Formula; System; Theory; Remark; Energy relative to H on the surface [eV]
H at a subsurface interstitial site of Ru(10-10); the most weakly bound atom of an adsorbed layer of 10.1 H atoms/nm² (7 per cell), with the others left on the surface, most stable site 2.15 to 4.3 Å deep; rev-vdW-DF2; this method missed its lab check on pure metals; 0.82
subsurface interstitial H under the Pt(111) surface; the most weakly bound atom of an adsorbed layer of 10.6 H atoms/nm² (5 per cell), with the others left on the surface, most stable site 2.15 to 4.3 Å deep; r2SCAN+rVV10 on rescaled rev-vdW-DF2 geometries; the same calculation in rev-vdW-DF2 missed its lab check on pure metals; 0.92
H absorbed at a subsurface interstitial site of the Mo/Si-terminated tetragonal MoSi2(110) surface; the most weakly bound atom of an adsorbed layer of 9.3 H atoms/nm² (5 per cell), with the others left on the surface, most stable site 2.15 to 4.3 Å deep; BEEF-vdW on rescaled rev-vdW-DF2 geometries; "the same calculation in rev-vdW-DF2 missed its lab check on pure metals; reference state: metastable, as a structure with two adatoms bonded lies lower"; 1.28